Crystal; Symmetry; Method; Result; observed
beta-CoSn3; -; DFT (r2SCAN); computed band gap with spin-orbit coupling 0.00 eV; CoSn3 (phase not stated): band gap 0 eV (metallic, no gap)
Sc2SnC; No. 166; DFT (r2SCAN); bulk modulus 100 GPa; -
BaGa3Al4; No. 123; DFT (r2SCAN); resistivity times mean free path along worst axis 63.9 ×10⁻¹⁶ Ω m²; -
Sc2Mg2Cu3; R-3m; DFT (r2SCAN); "nearest neighbours (Mg–Cu) 2.60 Å; nearest neighbours (Sc–Cu) 2.63 Å"; -
Sr2EuPaO6; No. 12; DFT (r2SCAN); "hole mass (at 8° from [10−1]) 2.1 m_e; hole mass (along b) 2.2 m_e; hole mass (at 27° from [101]) 3.7 m_e"; -
Y4Co3In16; P4/mmm; DFT (r2SCAN); volume 22.3 Å³ per atom; -
SrRhPdBi2; No. 11; r2SCAN+rVV10; "width of hyperbolic range 0.00 eV; mean interband ε2 from 800 to 2500 nm 32"; -
C11H11BF2O3S; P-1; r2SCAN+rVV10; bulk modulus 13 GPa; -